DFT results

Ti in place of one Ir atom 1.8 Å below the Ir(100) surface by rev-vdW-DF2 (remark: this method missed its lab check on pure metals; the real surface reconstructs, unlike this one) => substitution energy of Ti for Ir relative to bulk Ti and bulk Ir -2.85 eV, ΔE_seg (this site minus the equivalent site at 3.8 Å depth) -0.46 eV
gaseous SnF4(NMe3), name: tetrafluoro(trimethylamine)tin by PBE0-D3(BJ)//ωB97X-D3(BJ) (remark: not checked against measurements) => vertical ionization potential 11.18 eV, AIE (cation is a loosely bound fragment complex) 8.75 eV, VEA 0.19 eV, adiabatic EA 1.45 eV, E(neutral) − E(anion) at the anion's equilibrium geometry 2.89 eV
gas-phase insertion Si(CH3)3(N(CH3)2) + SiF2 → CH3N(CH3)Si(CH3)2SiF2CH3 by ωB97M-V//ωB97X-D3(BJ) (remark: this method missed its lab check on activation energies) => enthalpy barrier at 298 K with respect to the free reactants on the singlet potential energy surface 119.6 kJ mol⁻¹
adlayer of Cp on Si-terminated CoSi2(111), 1.49 nm² of surface per periodic cell by optB88-vdW//rev-vdW-DF2 (remark: not checked against measurements; a forced packing, past saturation) => E_f per adsorbate at 6.1 nm⁻² (average, referenced to CH4(g) and H2(g)) 6.34 eV